First-principles data

ZrV5CN5 (P3m1) by TPSS → density of states within about 0.4 eV of the Fermi level 0.422 states/eV per atom
Ga3N2As (P3m1), under biaxial strain of -0.5% in the (0001) plane by WC → density of states within about 0.2 eV of the Fermi level 0.121 states/eV per atom
GeSi3O8 (C2), under uniaxial strain of +0.8% in the [010] direction by HSE06@PBE → theoretical smallest direct gap 6.822 eV
W4S3Se5 (P3m1), under biaxial strain of -1% in the (0001) plane by r2SCAN+D3(BJ) → volume 19 Å³/atom
delta-MoN (P63mc), +1% biaxial strain in the (0001) plane, other dimensions held by LDA → density of states within about 0.4 eV of the Fermi level 0.409 states/eV per atom
Hg2SSe (P-4m2), under biaxial strain of +0.5% in the (001) plane by PBEsol+D3 → lowest optical phonon at the zone centre (negative if imaginary) 20.13 cm⁻¹
WTaTe4 (P-6m2) by rev-vdW-DF2 → density of states within about 0.2 eV of the Fermi level 0.554 states/eV per atom
Sn3Si5C4Ge4 (P3m1), 5 GPa by r²SCAN → volume 17 Å³/atom